Computed values

Calculations on an O atom (bonded to 1 In and 2 Ga; to 1 In and 3 Ga without the defect; 2.14 Å from the defect) at an O vacancy holding two H (charge +2; as one H on metal and a hydroxyl; the missing O was bonded to 2 In and 2 Ga; nearest metals Ga at 2.0 Å, In at 2.3 Å, Ga at 2.3 Å, In at 3.0 Å and In at 3.3 Å) in a-In-Ga-O (cation ratio In:Ga = 1:1) with DFT (r2SCAN) (remark: such values missed their lab check; a learned potential made the glass) yield a quadrupole coupling C_Q of ¹⁷O of 4.13 MHz and a field-gradient asymmetry η of 0.49.

Calculations on Ta replacing Cd in CdMg3Te4 (P-43m) (an ordered alloy) with hybrid DFT (HSE06) (remark: spin-orbit coupling matters here, and is left out; less sure for a partly filled d or f shell; the host's gap may be too narrow) yield a transition level above valence band (+2/+1) of 0.61 eV, a transition level below conduction band (+2/+1) of 2.14 eV, a transition level above valence band (+1/0) of 2.13 eV and a transition level below conduction band (+1/0) of 0.62 eV.